Sc4AgIn (space group C2/m); DFT-r2SCAN; calculated energy gap: 0.00 eV
Ba3Ga2HfO8 (space group P-3m1); DFT-HSE06; calculated energy gap: 5.42 eV
orthorhombic RbCeZnS3 (space group Cmcm); DFT-HSE06; calculated energy gap: 3.30 eV
orthorhombic HfNbCr (space group Imma); DFT-r2SCAN; calculated energy gap: 0.00 eV